Computed values

crystal  case  method  result
gas-phase ligand-exchange reaction InF₃ + BH₃ → InHF₂ + BH₂F  -  ωB97X-D3(BJ)  TS entropy at 298 K and 1 bar relative to separated reactants (singlet pathway, step 2 of 2) -138.2 J/(mol K); zero-point vibrational energy (ZPVE) of the transition state relative to the separated reactants for singlet step 2 of 2 7.9 kJ mol⁻¹
gas-phase silylation Ir(C2H4)2Cp + SiH4 → Ir(C2H4)2(SiH3) + CpH  -  ωB97X-D3(BJ)  TS entropy at 298 K and 1 bar relative to separated reactants (singlet pathway, step 2 of 2) -142.2 J/(mol K); zero-point vibrational energy (ZPVE) of the transition state relative to the separated reactants for singlet step 2 of 2 -0.7 kJ mol⁻¹
gas-phase ligand exchange Rh(hfac)(CO)2 + AlH3 → RhH(CO)2 + AlH2(hfac)  hfac: hexafluoroacetylacetonate  ωB97X-D3(BJ)  TS entropy at 298 K and 1 bar relative to separated reactants (singlet pathway, step 2 of 2) -152.9 J/(mol K); zero-point vibrational energy (ZPVE) of the transition state relative to the separated reactants for singlet step 2 of 2 10.9 kJ mol⁻¹
silyl-transfer reaction PtCl₂(CO)₂ + SiH₂Cl₂ → Pt(SiHCl₂)Cl(CO)₂ + HCl in the gas phase  -  ωB97X-D3(BJ)  TS entropy at 298 K and 1 bar relative to separated reactants (singlet pathway, step 1 of 2) -168.1 J/(mol K); zero-point vibrational energy (ZPVE) of the transition state relative to the separated reactants for singlet step 1 of 2 -0.1 kJ mol⁻¹
gas-phase oxidative addition WCp2 + SiH4 → WH(SiH3)Cp2  -  ωB97X-D3(BJ)  transition-state entropy at 298 K and 1 bar (relative to the separated reactants, triplet path) -155.7 J/(mol K); zero-point contribution to the transition-state enthalpy (relative to the separated reactants, triplet path) 7.9 kJ/mol
gas-phase ligand exchange Ru(Me-amd)2(CO)2 + Si2H6 → RuH(Me-amd)(CO)2 + CH3NC(CH3)N(CH3)SiH2SiH3  Me-amd: N,N'-dimethylacetamidinate  ωB97X-D3(BJ)  TS entropy at 298 K and 1 bar relative to separated reactants (singlet pathway, step 1 of 2) -194.3 J/(mol K); zero-point vibrational energy (ZPVE) of the transition state relative to the separated reactants for singlet step 1 of 2 8.6 kJ mol⁻¹
vapor-phase conversion of PtCl₂(CO)₂ to Pt(CH₃CH(CH₃)O)Cl(CO)₂ by protonolysis with CH₃CH(CH₃)OH (byproduct HCl)  -  ωB97X-D3(BJ)  TS entropy at 298 K and 1 bar relative to separated reactants (singlet pathway, step 2 of 2) -176.5 J/(mol K); zero-point vibrational energy (ZPVE) of the transition state relative to the separated reactants for singlet step 2 of 2 -7.8 kJ mol⁻¹
the gas-phase ligand exchange Al(C2H5)3 + AlH3 → AlH(C2H5)2 + AlH2(C2H5)  -  ωB97X-D3(BJ)  TS entropy at 298 K and 1 bar relative to separated reactants (singlet pathway, step 2 of 2) -157.6 J/(mol K); zero-point vibrational energy (ZPVE) of the transition state relative to the separated reactants for singlet step 2 of 2 14.0 kJ mol⁻¹
the gas-phase ligand exchange Rh(acac)(cod) + Zn(C2H5)2 → Rh(C2H5)(cod) + Zn(C2H5)(acac)  acac: acetylacetonate, cod: 1,5-cyclooctadiene  ωB97X-D3(BJ)  transition-state entropy at 298 K and 1 bar (relative to the separated reactants, singlet path) -201.2 J/(mol K); zero-point contribution to the transition-state enthalpy (relative to the separated reactants, singlet path) 1.3 kJ/mol
gas-phase silylation Rh(acac)(cod) + Si2H6 → Rh(SiH3)(cod) + SiH3OC(CH3)(CHC(CH3)(O))  acac: acetylacetonate, cod: 1,5-cyclooctadiene  ωB97X-D3(BJ)  TS entropy at 298 K and 1 bar relative to separated reactants (singlet pathway, step 1 of 2) -180.4 J/(mol K); zero-point vibrational energy (ZPVE) of the transition state relative to the separated reactants for singlet step 1 of 2 7.8 kJ mol⁻¹
gas-phase ligand-exchange reaction RuF₅ + AlH₃ → RuHF₄ + AlH₂F  -  ωB97X-D3(BJ)  transition-state entropy at 298 K and 1 bar (relative to the separated reactants, quartet path) -134.0 J/(mol K); zero-point contribution to the transition-state enthalpy (relative to the separated reactants, quartet path) 6.9 kJ/mol
the gas-phase protolysis CoCp2 + HI → CoCpI + CpH  -  ωB97X-D3(BJ)  transition-state entropy at 298 K and 1 bar (relative to the separated reactants, doublet path, step 1 of 2) -145.3 J/(mol K); zero-point contribution to the transition-state enthalpy (relative to the separated reactants, doublet path, step 1 of 2) 5.2 kJ/mol
the gas-phase ligand exchange SiCl4 + AlH(CH3)2 → SiHCl3 + Al(CH3)2Cl  -  ωB97X-D3(BJ)  TS entropy at 298 K and 1 bar relative to separated reactants (singlet pathway, step 1 of 2) -166.1 J/(mol K); zero-point vibrational energy (ZPVE) of the transition state relative to the separated reactants for singlet step 1 of 2 6.4 kJ mol⁻¹
gas-phase ligand-exchange reaction WF₆ + AlH₃ → WHF₅ + AlH₂F  -  ωB97X-D3(BJ)  TS entropy at 298 K and 1 bar relative to separated reactants (singlet pathway, step 2 of 2) -139.1 J/(mol K); zero-point vibrational energy (ZPVE) of the transition state relative to the separated reactants for singlet step 2 of 2 15.4 kJ mol⁻¹
gas-phase ligand exchange Cu(iPr-amd) + AlH(CH3)2 → CuH + Al(iPr-amd)(CH3)2  iPr-amd: N,N'-diisopropylacetamidinate  ωB97X-D3(BJ)  TS entropy at 298 K and 1 bar relative to separated reactants (singlet pathway, step 2 of 2) -212.4 J/(mol K); zero-point vibrational energy (ZPVE) of the transition state relative to the separated reactants for singlet step 2 of 2 10.5 kJ mol⁻¹
the gas-phase protolysis Rh(CH2CHCH2)(CO)2 + HI → RhI(CO)2 + CH3CHCH2  -  ωB97X-D3(BJ)  TS entropy at 298 K and 1 bar relative to separated reactants (singlet pathway, step 2 of 2) -150.2 J/(mol K); zero-point vibrational energy (ZPVE) of the transition state relative to the separated reactants for singlet step 2 of 2 9.1 kJ mol⁻¹